First-principles data

Calculations on alpha-Ga2O3 (R-3c) with r²SCAN with independent particles and HSE06's gap yield an Abbe's number of 48.8, a difference in optical absorption threshold between polarizations of 0.05 eV, an IPA optical dielectric constant of 3.68, a theoretical maximum solar cell efficiency for a film 500 nm thick of 0.0 % and an absorption coefficient at 589 nm of 0.00 per μm. Experimentally, Ga2O3 (R-3c) has an electronic permittivity of 3.69 (α, corundum).
Calculations on potassium aluminum molybdate (P-3m1) with r²SCAN with independent particles and HSE06's gap yield an Abbe's number of 31.8, a difference in optical absorption threshold between polarizations of 0.10 eV, an IPA optical dielectric constant of 3.31, a theoretical maximum solar cell efficiency for a film 500 nm thick of 0.0 % and an absorption coefficient at 589 nm of 0.00 per μm.
Calculations on ZnSr2Ge2O7 melilite with r²SCAN with independent particles and HSE06's gap yield an Abbe's number of 47.5, a difference in optical absorption threshold between polarizations of 0.12 eV, an IPA optical dielectric constant of 2.93, a theoretical maximum solar cell efficiency for a film 500 nm thick of 0.0 % and an absorption coefficient at 589 nm of 0.00 per μm.
With r²SCAN with independent particles and HSE06's gap, we obtain for W4Nb3La7O30 (P-1) an Abbe's number of 30.7, a difference in optical absorption threshold between polarizations of 0.12 eV, an IPA optical dielectric constant of 4.65, a theoretical maximum solar cell efficiency for a film 500 nm thick of 0.0 % and an absorption coefficient at 589 nm of 0.00 per μm.
Calculations on ZrMnO3 (R3c) with r²SCAN with independent particles and HSE06's gap yield an Abbe's number of 31.2, a difference in optical absorption threshold between polarizations of 0.00 eV, an IPA optical dielectric constant of 4.23, a theoretical maximum solar cell efficiency for a film 30 nm thick of 0.0 % and an absorption coefficient at 589 nm of 0.00 per μm.
With an independent-particle absorption spectrum (r²SCAN, shifted to HSE06's gap), we obtain for BeMgSe2 (I-42d) an Abbe's number of 21.1, a long-wavelength birefringence in the independent-particle approximation of 0.009, a difference in optical absorption threshold between polarizations of 0.06 eV, an independent-particle refractive index in the long-wavelength limit of 2.23, an IPA optical dielectric constant of 4.95 and a theoretical optical absorption edge minus bandgap of 0.59 eV.
With r²SCAN with independent particles and HSE06's gap, we obtain for Sb5O7I (Pnn2) an Abbe's number of 15.7, a difference in optical absorption threshold between polarizations of 0.12 eV, an IPA optical dielectric constant of 4.50, a theoretical maximum solar cell efficiency for a film 500 nm thick of 0.6 % and an absorption coefficient at 589 nm of 0.00 per μm.
Calculations on Al3ScN4 (I-42m) with r²SCAN with independent particles and HSE06's gap yield an Abbe's number of 28.2, a difference in optical absorption threshold between polarizations of 0.26 eV, an IPA optical dielectric constant of 4.67, a theoretical maximum solar cell efficiency for a film 500 nm thick of 0.0 % and an absorption coefficient at 589 nm of 0.00 per μm.
Calculations on Al8SiO14 (Pmc21) with r²SCAN with independent particles and HSE06's gap yield an Abbe's number of 72.8, an IPA optical dielectric constant of 2.55, a theoretical maximum solar cell efficiency for a film 500 nm thick of 0.0 % and an absorption coefficient at 589 nm of 0.00 per μm.
With r²SCAN+U with independent particles and r²SCAN+U's gap, we obtain for Gd2W3O12 (Pbcn) an Abbe's number of 25.7, a difference in optical absorption threshold between polarizations of 0.03 eV, an IPA optical dielectric constant of 3.09, an absorption coefficient at 589 nm of 0.00 per μm and a theoretical maximum solar cell efficiency for a film 30 nm thick of 0.0 %.
With r²SCAN with independent particles and HSE06's gap, we obtain for strontium orthogermanate (P21/c) an Abbe's number of 50.7, a difference in optical absorption threshold between polarizations of 0.47 eV, an IPA optical dielectric constant of 3.11, a theoretical maximum solar cell efficiency for a film 500 nm thick of 0.0 % and an absorption coefficient at 589 nm of 0.00 per μm.
Calculations on W2ScAgO8 (C2/m) with r²SCAN with independent particles and HSE06's gap yield an Abbe's number of 26.6, a difference in optical absorption threshold between polarizations of 0.10 eV, an IPA optical dielectric constant of 4.89, a theoretical maximum solar cell efficiency for a film 500 nm thick of 0.0 % and an absorption coefficient at 589 nm of 0.00 per μm.